Q: What does DFT (r2SCAN) give for Sc4ON in Imma?
A: The Drude plasma energy ħΩ_p is 2.55 eV, the rms Fermi velocity ⟨v_F²⟩^(1/2) is 2.42 ×10⁵ m/s, the ρ_0λ product is 21.1 ×10⁻¹⁶ Ω m², the minimum plasma frequency is 2.53 eV, the largest principal plasma frequency is 2.56 eV and the figure of merit ρλ along the optimal transport axis is 20.7 ×10⁻¹⁶ Ω m².